Calculations on Yb3GeO (Pnma) with r2SCAN meta-GGA yield an intraband plasma frequency of 0.87 eV, a root-mean-square Fermi velocity of 1.75 ×10⁵ m/s, a bulk resistivity × electron mean free path of 138 ×10⁻¹⁶ Ω m², a minimum plasma frequency of 0.87 eV, a largest principal value of ωp of 0.88 eV and a resistivity scaling figure of merit ρλ for the best axis of 137 ×10⁻¹⁶ Ω m².

Calculations on Sc4GeAsS2 (P2/m) with r2SCAN meta-GGA yield an ε2^inter(0.5 eV) of 3.3, an ε2^inter(0.75 eV) of 4.6, an ε2^inter(1 eV) of 6.4, an ε2^inter(1.25 eV) of 8.2, an ε2^inter(1.5 eV) of 9.7 and an ε2^inter(2 eV) of 12.